Calculations on B at the C position (B_C) in Hf4CN3 (space group Pm-3m) (1 in 4) with PET-MAD-S 1.6 (machine-learned potential) yield a substitutional energy of 0.83 eV.
With r2SCAN+rVV10, we obtain for a two-dimensional structure of 2H graphite (carbon) (4 layers) a cleaving energy of 0.42 J/m2.